{"formula": "orthorhombic Sn₂CSi₅", "sg": "No. 35", "case": "uniaxial [100] strain of -3%", "xc": "PBEsol", "remark": "doubtful", "energy relative to the unstrained cell [meV/atom]": 4.695}
{"formula": "Ge3SiO8", "sg": "P2", "case": "-0.5% biaxial strain in the (001) plane", "xc": "r2SCAN", "lattice constant a [Å]": 4.232, "lattice constant b [Å]": 5.236, "lattice constant c [Å]": 4.721, "density [g/cm³]": 5.936, "mean distance to the nearest neighbour [Å]": 1.817, "shortest distance from Ge to its first shell of neighbours [Å]": 1.846}
{"formula": "monoclinic SnGeO₄", "sg": "No. 14", "case": "(100)-plane biaxial strain: -0.75%", "xc": "PET-OMat-S (machine-learned potential)", "energy relative to the unstrained cell [meV/atom]": 1.172, "mean in-plane stress, positive in tension [GPa]": -2.295}
{"formula": "Eu3FeO", "sg": "Pm-3m", "case": "-3% biaxial strain in the (110) plane", "xc": "PET-OMat-S (machine-learned potential)", "volume [Å³ per atom]": 25}
{"formula": "trigonal GeBi₃SbTe₇", "sg": "No. 156", "xc": "GLLB-SC", "hole mass (harmonic mean over directions) [m_e]": 0.110}
{"formula": "trigonal CsInI₂", "sg": "No. 164", "xc": "HSE06@PBE", "calculated band gap [eV]": 3.0}
{"formula": "Ti2HfCN2", "sg": "Imm2", "case": "+1% uniaxial strain along [100]", "xc": "PET-OMAD-S (machine-learned potential)", "volume [Å³ per atom]": 10}
{"formula": "hexagonal Cr₃Fe₃Ge₂", "sg": "No. 187", "xc": "LDA", "density of states within about 0.2 eV of the Fermi level [states/eV per atom]": 1.066, "spin polarisation near the Fermi level [%]": -11.95, "largest spin moment on one atom [μB]": 1.764}
{"formula": "orthorhombic CoNi₂Si₆", "sg": "No. 71", "case": "(001)-plane biaxial strain: +0.75%", "xc": "CHGNet 0.3.0 (machine-learned potential)", "energy relative to the unstrained cell [meV/atom]": 0.529, "mean in-plane stress, positive in tension [GPa]": 0.842}
{"formula": "monoclinic Zn₂As₃I", "sg": "No. 15", "case": "uniaxial [010] strain of -0.75%", "xc": "GLLB-SC", "calculated band gap [eV]": 1.6}
{"formula": "tetragonal Hg₂Cd", "sg": "No. 139", "xc": "rVV10", "volume [Å³ per atom]": 26}
{"formula": "hexagonal CdZnSe₂", "sg": "No. 186", "case": "(0001)-plane biaxial strain: +3%", "xc": "r2SCAN", "volume [Å³ per atom]": 27}